Calculated properties

[PBEsol] Sn6TeSe3S4 (P1): crystallographic density Dx = 5.356 g/cm^3, average nearest-neighbor distance = 2.727 angstrom, unit-cell parameter a = 7.782 angstrom, b = 7.798 angstrom, unit-cell parameter c = 7.852 angstrom, Te–neighbour distance averaged over the 5 closest atoms = 3.061 angstrom
[r²SCAN] InCu2SeS2 (Cc): unit-cell parameter a = 6.779 angstrom, b = 11.66 angstrom, unit-cell parameter c = 6.739 angstrom
[HSE06] Al2CoFe4 (R-3m): magnetization M = 1.69 μB per atom
[PBEsol] Mo4W2Ta2Ti (C2/m), (100) surface plane, 19.2 Å thick film: density of electronic states g(E) within roughly 0.2 eV on either side of the Fermi level = 0.686 states/eV per atom